amorphous indium gallium zinc oxide with an atomic ratio of In:Ga:Zn = 1:4:1, O atom (bonded to 1 In and 2 Ga; 3.48 Å from the defect) at interstitial H (charge -1; as a hydroxyl; nearest metals Ga at 2.3 Å, Ga at 2.4 Å, Ga at 2.6 Å, Ga at 2.7 Å and Ga at 2.8 Å) by HSE06 on r²SCAN geometries (remark: such values missed their lab check; a learned potential made the glass; metals trap two of the electrons, and in HSE06 such forms are almost never as stable as charge +1; includes a lasting rearrangement of the glass) -> C_Q (e²qQ/h) of ¹⁷O 6.95 MHz
amorphous InGaZnO4, O atom (bonded to 2 Ga and 1 Zn; 3.20 Å from the defect) at an O vacancy (charge +2; the missing O was bonded to 1 In and 2 Zn; nearest metals Zn at 2.0 Å, In at 2.2 Å, Zn at 2.4 Å, Ga at 2.7 Å and Ga at 2.7 Å) by LAK on r²SCAN geometries (remark: such values missed their lab check; a learned potential made the glass) -> C_Q (e²qQ/h) of ¹⁷O 5.52 MHz
a-InZnO (In:Zn = 1:1), O atom (neighbours Zn at 1.98 Å (which has 5 O), In at 2.07 Å (5 O), In at 2.20 Å (6 O); 2.72 Å from the defect) at interstitial H (charge -1; as H on metal; nearest metals Zn at 1.7 Å, Zn at 1.7 Å, Zn at 2.1 Å, In at 3.4 Å and Zn at 3.5 Å) by HSE06 on r²SCAN geometries (remark: such values missed their lab check; a learned potential made the glass; usually not the lowest form at this charge; includes a lasting rearrangement of the glass) -> C_Q (e²qQ/h) of ¹⁷O 4.32 MHz, quadrupolar asymmetry parameter η_Q 0.70
amorphous In-Ga-Zn oxide (In:Ga:Zn = 3:1:1), O atom (bonded to 3 In at 2.06 to 2.17 Å), defect-free, quenched sample 7 by r²SCAN with semicore states (remark: such values missed their lab check; a learned potential made the glass) -> C_Q (e²qQ/h) of ¹⁷O 3.03 MHz
a-InZnO (In:Zn = 1:3), O atom (bonded to 2 In and 2 Zn; 3.60 Å from the defect) at an O vacancy with one H 2.1 Å away (charge -1; as H on metal; the missing O was bonded to 2 In and 2 Zn; the metals nearest to the vacant site are Zn at 1.7 Å, In at 2.0 Å, Zn at 2.3 Å, In at 2.6 Å and Zn at 2.6 Å) by LAK on r²SCAN geometries (remark: such values missed their lab check; a learned potential made the glass; it may ionize in a larger cell; metals trap two of the electrons, and in HSE06 such forms are almost never as stable as charge +1; the sign means little, as η is near 1) -> C_Q (e²qQ/h) of ¹⁷O -2.33 MHz
a-InZnO (In:Zn = 5:1), O atom (bonded to 3 In and 1 Zn; 3.57 Å from the defect) at interstitial H (charge +1; as a hydroxyl; nearest metals In at 2.6 Å, In at 2.8 Å, In at 2.9 Å, In at 2.9 Å and In at 3.1 Å) by LAK on r²SCAN geometries (remark: such values missed their lab check; a learned potential made the glass) -> C_Q (e²qQ/h) of ¹⁷O -2.25 MHz
a-InGaO (In:Ga = 1:2), O atom (bonded to 3 Ga; 3.16 Å from the defect) at interstitial H (charge +1; as a hydroxyl; nearest metals Ga at 2.5 Å, Ga at 2.7 Å, Ga at 2.7 Å, In at 2.7 Å and Ga at 3.3 Å) by LAK on r²SCAN geometries (remark: such values missed their lab check; a learned potential made the glass) -> C_Q (e²qQ/h) of ¹⁷O 6.07 MHz
amorphous In-Ga-Zn oxide (In:Ga:Zn = 5:1:6), O atom (bonded to 3 In and 1 Zn; 3.90 Å from the defect) at an O vacancy holding one H (charge +1; as H on metal; the missing O was bonded to 4 Zn; nearest metals Zn at 1.9 Å, Zn at 1.9 Å, Zn at 1.9 Å, Zn at 2.2 Å and Ga at 3.4 Å) by HSE06 on r²SCAN geometries (remark: such values missed their lab check; a learned potential made the glass) -> C_Q (e²qQ/h) of ¹⁷O 2.00 MHz
amorphous In-Ga-Zn oxide (In:Ga:Zn = 10:1:1), O atom (bonded to 4 In at 2.12 to 2.30 Å) (the lower in coupling of 2 such), defect-free, quenched sample 7 by LAK on r²SCAN geometries (remark: such values missed their lab check; a learned potential made the glass) -> C_Q (e²qQ/h) of ¹⁷O -2.54 MHz
a-GaZnO (Ga:Zn = 1:1), O atom (bonded to 1 Ga and 3 Zn; 2.89 Å from the defect) at interstitial H (charge -1; as a hydroxyl; nearest metals Zn at 2.5 Å, Ga at 2.5 Å, Zn at 2.5 Å, Ga at 2.6 Å and Ga at 3.0 Å) by HSE06 on r²SCAN geometries (remark: such values missed their lab check; a learned potential made the glass; metals trap two of the electrons; includes a lasting rearrangement of the glass) -> C_Q (e²qQ/h) of ¹⁷O 4.73 MHz
amorphous Ga-Zn oxide (Ga:Zn = 1:2), O atom (bonded to 3 Ga; 2.55 Å from the defect) at interstitial H (charge -1; as H on metal; nearest metals Zn at 1.7 Å, Ga at 1.7 Å, Ga at 2.7 Å, Zn at 2.8 Å and Zn at 3.1 Å) by r²SCAN (remark: such values missed their lab check; a learned potential made the glass; usually not the lowest form at this charge) -> C_Q (e²qQ/h) of ¹⁷O 5.43 MHz, quadrupolar asymmetry parameter η_Q 0.11
amorphous In-Ga oxide (In:Ga = 1:1), O atom (bonded to 2 In and 2 Ga at 1.98 to 2.54 Å), defect-free, quenched sample 5 by r²SCAN with semicore states (remark: such values missed their lab check; a learned potential made the glass) -> C_Q (e²qQ/h) of ¹⁷O 2.60 MHz
amorphous In-Ga-Zn oxide (In:Ga:Zn = 2:1:2), O atom (bonded to 1 In, 1 Ga and 2 Zn; 3.54 Å from the defect) at an O vacancy with one H 2.2 Å away (charge -1; as H on metal; the missing O was bonded to 2 In and 1 Zn; the metals nearest to the vacant site are Zn at 1.7 Å, In at 2.0 Å, In at 2.4 Å, Zn at 2.9 Å and Ga at 3.5 Å) by LAK on r²SCAN geometries (remark: such values missed their lab check; a learned potential made the glass; metals trap two of the electrons, and in HSE06 such forms are almost never as stable as charge +1) -> C_Q (e²qQ/h) of ¹⁷O -2.10 MHz
amorphous indium gallium zinc oxide with an atomic ratio of In:Ga:Zn = 2:1:3, O atom (bonded to 2 In, 1 Ga and 1 Zn at 1.83 to 2.35 Å), defect-free, melt-quenched sample 7 by r²SCAN with semicore states (remark: such values missed their lab check; a learned potential made the glass) -> C_Q (e²qQ/h) of ¹⁷O -2.86 MHz
a-GaZnO (Ga:Zn = 1:5), O atom (bonded to 4 Zn; 3.48 Å from the defect) at interstitial H (charge -1; as a hydroxyl; nearest metals Zn at 2.4 Å, Zn at 2.5 Å, Zn at 2.5 Å, Zn at 2.8 Å and Zn at 3.1 Å) by r²SCAN (remark: such values missed their lab check; a learned potential made the glass; it may ionize in a larger cell; metals trap two of the electrons, and in HSE06 such forms are almost never as stable as charge +1) -> C_Q (e²qQ/h) of ¹⁷O -1.91 MHz, quadrupolar asymmetry parameter η_Q 0.72
amorphous In2O3, O atom (bonded to 4 In; 3.50 Å from the defect) (the lower in coupling of 2 such) at an O vacancy (charge +2; the missing O was bonded to 3 In; nearest metals In at 2.2 Å, In at 2.3 Å, In at 2.4 Å, In at 3.1 Å and In at 3.2 Å) by r²SCAN (remark: such values missed their lab check; a learned potential made the glass) -> C_Q (e²qQ/h) of ¹⁷O -2.87 MHz, quadrupolar asymmetry parameter η_Q 0.32
amorphous In-Ga-Zn oxide (In:Ga:Zn = 1:2:1), O atom (bonded to 1 In, 1 Ga and 2 Zn at 1.88 to 2.32 Å) (the higher in coupling of 2 such), defect-free, quenched sample 5 by r²SCAN with semicore states (remark: such values missed their lab check; a learned potential made the glass) -> C_Q (e²qQ/h) of ¹⁷O -2.05 MHz
amorphous indium gallium zinc oxide with an atomic ratio of In:Ga:Zn = 3:2:1, O atom (bonded to 3 In and 1 Ga at 1.88 to 2.35 Å), defect-free, melt-quenched sample 6 by LAK on r²SCAN geometries (remark: such values missed their lab check; a learned potential made the glass) -> C_Q (e²qQ/h) of ¹⁷O 2.62 MHz
amorphous In-Zn oxide (In:Zn = 2:1), O atom (bonded to 1 In and 2 Zn; 3.35 Å from the defect) at an O vacancy holding two H (charge +2; as one H on metal and a hydroxyl; the missing O was bonded to 4 In; nearest metals In at 1.9 Å, In at 2.4 Å, In at 2.5 Å, In at 2.9 Å and Zn at 3.5 Å) by LAK on r²SCAN geometries (remark: such values missed their lab check; a learned potential made the glass) -> C_Q (e²qQ/h) of ¹⁷O -1.90 MHz
amorphous indium gallium zinc oxide with an atomic ratio of In:Ga:Zn = 1:3:2, O atom (bonded to 1 In, 2 Ga and 1 Zn; 3.21 Å from the defect) at interstitial H (charge -1; as a hydroxyl; nearest metals Ga at 2.4 Å, Zn at 2.4 Å, In at 2.7 Å, Ga at 3.0 Å and Ga at 3.0 Å) by HSE06 on r²SCAN geometries (remark: such values missed their lab check; a learned potential made the glass; metals trap two of the electrons, and in HSE06 such forms are almost never as stable as charge +1) -> C_Q (e²qQ/h) of ¹⁷O 2.81 MHz
amorphous indium gallium zinc oxide with an atomic ratio of In:Ga:Zn = 2:1:1, O atom (bonded to 2 In and 1 Ga at 1.86 to 2.19 Å), defect-free, melt-quenched sample 8 by LAK on r²SCAN geometries (remark: such values missed their lab check; a learned potential made the glass) -> C_Q (e²qQ/h) of ¹⁷O 3.26 MHz
amorphous indium gallium zinc oxide with an atomic ratio of In:Ga:Zn = 5:1:3, O atom (bonded to 1 In, 1 Ga and 2 Zn; 2.60 Å from the defect) at an O vacancy holding two H (charge 0; as two H on metals; the missing O was bonded to 2 In and 2 Zn; nearest metals In at 2.1 Å, Zn at 2.3 Å, In at 2.4 Å, Zn at 2.6 Å and Zn at 3.7 Å) by HSE06 on r²SCAN geometries (remark: such values missed their lab check; a learned potential made the glass) -> C_Q (e²qQ/h) of ¹⁷O -1.60 MHz
amorphous In-Ga oxide (In:Ga = 3:1), O atom (bonded to 3 Ga; 3.08 Å from the defect) at an O vacancy holding one H (charge +1; as H on metal; the missing O was bonded to 3 In and 1 Ga; nearest metals In at 2.1 Å, In at 2.1 Å, Ga at 2.4 Å, In at 2.6 Å and In at 3.6 Å) by HSE06 on r²SCAN geometries (remark: such values missed their lab check; a learned potential made the glass) -> C_Q (e²qQ/h) of ¹⁷O 5.41 MHz
a-InGaO (In:Ga = 2:1), O atom (bonded to 4 In at 2.11 to 2.22 Å), defect-free, melt-quenched sample 5 by LAK on r²SCAN geometries (remark: such values missed their lab check; a learned potential made the glass) -> C_Q (e²qQ/h) of ¹⁷O -1.23 MHz